Simulation summary

Compound & Symmetry & System & Theory & Defect formation energy [eV] \\
\hline
Cu3 Mg2 Zn1 & R-3m & neutral Zn vacancy (VZn), vs. pure elements, 24 atoms/cell & SevenNet-l3i5 (machine-learned potential) & 1.29 \\
SnGe2N4 & Imma & neutral N vacancy (next to 3 Ge and 1 Sn), 28-atom cell, from the pure elements & MACE-MPA-0 (machine-learned potential) & 1.32 \\
4H-SiC & - & neutral C interstitial (C$_{i}$), 32-atom cell, C-rich growth conditions & PET-OMat-S (machine-learned potential) & 5.99 \\
tetragonal SrC$_2$ & I4/mmm & neutral interstitial H atom (H$_{i}$), 24-atom cell, C-rich growth conditions & SevenNet-l3i5+D3(BJ) (machine-learned potential) & -0.24 \\